InGaZnO₄ quenched into the amorphous state at 270 K ps⁻¹, O vacancy (charge +1; the missing O was bonded to 3 In and 1 Ga; nearest metals In at 2.1 Å, In at 2.3 Å, Ga at 2.7 Å, In at 2.8 Å and In at 3.6 Å) by HSE (remark: not checked against measurements; a learned potential made the glass; it may ionize in a larger cell) -> energy relative to the mean of the two neighbouring charge states (positive if this form is never stable) 0.34 eV
glassy Ga₂O₃, O vacancy holding one H (charge 0; as H on metal; the missing O was bonded to 3 Ga; nearest metals Ga at 1.7 Å, Ga at 1.8 Å, Ga at 1.9 Å, Ga at 3.3 Å and Ga at 3.3 Å) by HSE (remark: not checked against measurements; a learned potential made the glass) -> energy relative to the mean of the two neighbouring charge states (positive if this form is never stable) 0.82 eV